HSE06-D3(BJ)//r²SCAN+rVV10 predicts that a neutral Te atom on P's site in H-terminated GaP(001)-(2×2) (every dimer bearing a single H, lateral cell area of 1.18 nm²) (remark: r2SCAN+rVV10 missed its lab check; its electronic state is in doubt) has a segregation energy from the ninth atomic layer to the third atomic layer (negative if favourable) of -0.28 eV, a segregation energy from the ninth atomic layer to the fifth atomic layer (negative if favourable) of -0.07 eV and a segregation energy from the ninth atomic layer to the seventh atomic layer (negative if favourable) of -0.11 eV.